Calculated properties

- orthorhombic As₄BGa₇In₄P₈ (space group No. 42): r²SCAN hole effective mass (harmonic mean over directions) 0.191 m₀, mixing enthalpy with respect to Pmm2 Ga₂InP₂As and Pmm2 B₂InP₂As 17.62 meV per atom
- orthorhombic Ga₃Ir₄La₂Sc (space group No. 21), Ag replacing Ir (site 3 of 3), sublattice concentration 1/12: HSE DOS within ~0.4 eV of E_F 0.429 states/eV per atom
- monoclinic CoFe₂MnNi₆ (space group No. 11): GGA-PBEsol net magnetic moment μ 1.39 μ_B/atom
- monoclinic I₆Se₂Sr₆Te (space group No. 12): MACE-MPA-0+D3(BJ) (machine-learned potential) atomic volume 38.7 A^3/atom
- monoclinic Ag₂BaS₃SeSi (space group No. 8), As replacing Se, sublattice concentration 1/4: MS0 computed largest energy gap near the Fermi level 0.912 eV, computed HOMO-LUMO energy gap ΔE_HL 0.000 eV
- rhombohedral CSScY (space group No. 160): LDA computed HOMO-LUMO energy gap ΔE_HL 0.000 eV
- monoclinic AsIn₄P₂Sb (space group No. 8), Si replacing P (site 3 of 4), sublattice concentration 1/8: LDA (remark: doubtful: it includes the strain energy of another functional's geometry) energy of substitution 1.30 eV
- CdGePAs (space group Cc), (010) surface, 8.2 Å film: N12 EA 4.06 eV
- Sc3In (space group Pm-3m): GGA-PBEsol DOS within ~0.4 eV of E_F 1.428 states/eV per atom
- orthorhombic CsIn₃ (space group No. 22), Sn replacing In (6-fold site), sublattice concentration 1/18: r²SCAN+rVV10 energy of substitution 0.43 eV
- tetragonal Pd₉Y₂Zr (space group No. 123), neutral Pd monovacancy (site 2 of 4), 24-atom simulation cell: r²SCAN DOS within ~0.4 eV of E_F 0.282 states/eV per atom
- cubic Ba₆S₈Zr (space group No. 225), neutral S monovacancy (5-fold site), vs. pure elements, 30 atoms/cell: MS1 (remark: doubtful: it includes the strain energy of another functional's geometry) defect formation enthalpy ΔH_f 4.66 eV
- tetragonal FeRh₃Sc₄ (space group No. 139), neutral Fe monovacancy, vs. pure elements, 32 atoms/cell: HSE (remark: doubtful: it includes the strain energy of another functional's geometry) defect formation enthalpy ΔH_f -0.55 eV
- monoclinic As₃In₅N₂ (space group No. 8): WC DOS within ~0.4 eV of E_F 0.060 states/eV per atom
- T′-CuLa₂O₄, Se replacing O (4-fold site), sublattice concentration 1/20: EV93 DOS within ~0.4 eV of E_F 0.297 states/eV per atom
- orthorhombic Al₃Co (space group No. 63), neutral Al monovacancy (13-fold site), 24-site supercell, μ_Co at the Co-rich limit: GGA-PBEsol defect formation enthalpy ΔH_f 1.37 eV